Simulation summary

| Formula | Space group | System | Functional | Remark | Average volume per atom [Å3/atom] |
|---|---|---|---|---|---|
| AlIn5P6 | P31m | - | GGA-PBEsol | - | 24 |
| LT-GePtTi | - | ε_[110] = -0.75%, uniaxial | GGA-PBEsol | - | 17 |
| Ba7Li2O40P12Sn2 | #2 | - | HSE | - | 15 |
| ordered Hf2.5Zr0.5ZnO | #38 | - | HSE | - | 16 |
| Hg3ZnS3Te | Pm | - | PBEsol+D3(BJ) | - | 26 |
| CaRhCoP2 | I-4m2 | at 8 GPa | r²SCAN | - | 14 |
| ordered Cd0.75Hg0.25S0.5Se0.5 | #160 | - | HSE | - | 27 |
| AgCuGa2W4 | #6 | (001) in-plane biaxial strain of -1.5% | SevenNet-0 (machine-learned potential) | doubtful: it relaxed to a cell whose proportions differ from the given one's by over 8% | 16 |